First-principles data

Calculations on H₂ dissociation (H₂* → 2 H*) on Ir(111) with 3.1 preadsorbed acac ligands per nm² (1.61 nm² cell, acac: acetylacetonate) with RPBE//rev-vdW-DF2 (remark: the layer has a lower arrangement that the search missed; the search may have missed a lower arrangement of the layer; no saddle, as the path falls straight to the products) yield an energy of the highest point on the proposed path relative to the gas-phase reactant of 0.25 eV.

With RPBE//rev-vdW-DF2, we obtain for the reaction MoOCl4* → MoOCl3* + Cl* on Mo(110) precovered with 6.2 O per nm² (1.12 nm² cell) (remark: no saddle, as the path falls straight to the products) an energy of the highest point on the proposed path relative to the gas-phase reactant of -2.45 eV.

Calculations on the decomposition of surface-bound SiH(CH₃)₃ to surface-bound Si(CH₃)₃ and hydrogen adatom on W(110) with RPBE//rev-vdW-DF2 (remark: it probably has a faster way to split; no saddle was found on the path; a reactant or product has no intact minimum) yield an energy of the highest point on the proposed path relative to the gas-phase reactant of -0.08 eV.

With optB88-vdW//rev-vdW-DF2, we obtain for O loss from adsorbed O₃ to give O₂* and O* on Ru(0001) after preadsorption of 1.3 C5H5 per nm² (slab cell with a surface area of 1.59 nm²) (remark: the same calculation in rev-vdW-DF2 missed its lab check on clean surfaces' barriers; no saddle, as the path falls straight to the products; a reactant or product has no intact minimum; further bonds break past the saddle) an energy of the highest point on the proposed path relative to the gas-phase reactant of -3.64 eV.

Calculations on the reaction Cl2* → 2 Cl* on Si-terminated C49-TiSi2(021) (axes a < c < b) with RPBE//rev-vdW-DF2 (remark: no saddle, as the path falls straight to the products; a reactant or product has no intact minimum) yield an energy of the highest point on the proposed path relative to the gas-phase reactant of -0.18 eV.

With rev-vdW-DF2, we obtain for the reaction RhCp(CO)2* → Rh(CO)2* + (Cp)* on Rh(211) (remark: this method missed its lab check; it probably has a faster way to split; no saddle was found on the path) an energy of the highest point on the proposed path relative to the gas-phase reactant of -4.49 eV.

With optB88-vdW//rev-vdW-DF2, we obtain for O₂* cracking to 2 atomic O* on a NiAl(110) slab with an Al/Ni mixed termination (remark: the same calculation in rev-vdW-DF2 missed its lab check; it probably has a faster way to split; no saddle, as the path falls straight to the products; a reactant or product has no intact minimum) an energy of the highest point on the proposed path relative to the gas-phase reactant of -1.97 eV.